DFT results

gas-phase fragmentation of the GaH2Cl⁻ anion to Cl⁻ and neutral GaH2 | ωB97M-V//ωB97X-D3(BJ) (remark: not checked against measurements) | reaction energy for dissociation at 0 K 1.67 eV
NH3 on TiN(111) with the next N layer replaced by a full layer of O, coverage 1.08 per nm², intact | rev-vdW-DF2 (remark: not checked against measurements; an idealized termination) | adsorbate binding energy E_b (more negative = stronger binding) -0.61 eV
diamond cubic Si (Fd-3m), Sn on Si's site next to interstitial C, charge 0 | DFT (r2SCAN) (remark: such values missed their lab check; one k-point can split like atoms by about 0.3 eV; the frozen core may make Si's shifts 10 to 20% too large) | Si 2p initial-state CLS (binding-energy scale, perfect-crystal reference) of one atom at a distance of 1.2 Å from the defect centre 0.18 eV | Si 2p initial-state CLS (binding-energy scale, perfect-crystal reference) of one atom at a distance of 1.8 Å from the defect centre 0.38 eV | initial-state chemical shift of the Si 2p binding energy with respect to the defect-free host, averaged over 2 atoms located 3.0 Å from the center of the defect -0.14 eV | initial-state chemical shift of the Si 2p binding energy with respect to the defect-free host, averaged over 2 atoms located 3.4 Å from the center of the defect -0.06 eV | initial-state chemical shift of the Si 2p binding energy with respect to the defect-free host, averaged over 2 atoms located 3.6 Å from the center of the defect -0.06 eV | Si 2p initial-state CLS (binding-energy scale, perfect-crystal reference) of one atom at a distance of 3.7 Å from the defect centre -0.12 eV
SiO2 (No. 152), α-quartz structure, in shear on (01-11) along [2-1-10], other stresses relaxed | DFT (r2SCAN) (remark: the indices depend on the axes' setting, which may be turned 180° about c from the usual one) | G (small strain) 27.8 GPa
reaction 3 Mo(N(CH3)2)4(g) + SiCl4(g) → Mo3Si(s) + 12 CH3NCH2(g) + 4 H2(g) + 4 HCl(g) | optB88-vdW//rev-vdW-DF2 (remark: this method missed its lab check, putting depositions too far uphill) | reaction energy without zero-point or thermal corrections 12.16 eV | free energy change of the reaction at 200 °C, 1 bar of each gas -1.16 eV | free energy change of the reaction at 300 °C, 1 bar of each gas -3.52 eV | free energy change of the reaction at 400 °C, 1 bar of each gas -5.89 eV
surface reaction Al(N(CH3)2)[MeC(NMe)2]* → Al(N(CH3)2)* + MeC(NMe)2* on Al3Sc(111) terminated by Al and Sc, Me-amd: N,N'-dimethylacetamidinate | rev-vdW-DF2 (remark: this method puts whole depositions too far uphill) | reaction energy at infinite separation of the adsorbed species 0.48 eV
monoclinic ZrO2, Ge at the Zr position (Ge_Zr), net spin 1 μB at charge -1 and 0 μB at charge -2 | DD-r2SCAN (remark: one charge is never the lowest (negative U); such values missed their lab check) | Franck–Condon relaxation energy in charge state -1 after a vertical transition from charge state -2 1.20 eV | mean number of phonons emitted (Huang–Rhys factor) on relaxing in charge state -1 from the charge -2 geometry 22 | effective harmonic phonon energy of the q = -1 potential energy curve in the -1/-2 configuration coordinate diagram 50 meV | Franck–Condon relaxation energy in charge state -2 after a vertical transition from charge state -1 1.15 eV | mean number of phonons emitted (Huang–Rhys factor) on relaxing in charge state -2 from the charge -1 geometry 22 | effective harmonic phonon energy of the q = -2 potential energy curve in the -1/-2 configuration coordinate diagram 46 meV
H-terminated Si(001)-(2×1) except at the reaction site, reaction Ge2H6(g) → GeH3* + GeH3* (dissociative adsorption; GeH3 goes to the Ga atom and GeH3 to the Si atom) at the two atoms of one dimer (bare Si and bare Ga), 2.36 nm² cell | transition-state theory on HSE06-D3(BJ)//r2SCAN+rVV10 with a ωB97M-V cluster correction (remark: r2SCAN+rVV10 missed its lab check on barriers) | log₁₀ of the first-order rate constant for reaction from the adsorbed state, in s⁻¹, at 800 °C 9.2 | log₁₀ of the first-order rate constant for reaction from the adsorbed state, in s⁻¹, at 1000 °C 9.8